Calculated properties

1. Pr3Lu3CrSbTe [P-6], element: Cr, hole: whole: r2SCAN, with a whole hole X-ray absorption cross section at the first maximum of the chromium K edge in the full-core-hole approximation 0.0267 Mb